Calculated properties

Compound & Space group & Theory & Harmonic average of the effective mass of holes over crystal directions [m_0] \\
\hline
B6P5N & P31m & DFT-PBE & 0.385 \\
BiSb3Se4Te2 & Pm & r2SCAN+rVV10 & 0.119 \\
Cs5Rb6NaO12 (cesium rubidium sodium oxide) & Pmm2, orthorhombic & WC & 3.963 \\
KNaI2 (potassium sodium iodide) & R-3m, rhombohedral & PW91 & 0.921 \\